{"compound": "O vacancy close to the o-HfO2(100)/a-SiO2 heterointerface", "system": "1.8 Å from interface 1 on the orthorhombic HfO2 side, site coordinated by 3 Hf", "method": "r2SCAN", "remark": "one site in one model; the same calculation in HSE06 missed its lab check", "transition level above valence band of orthorhombic HfO2 (0/-2) [eV]": 4.13}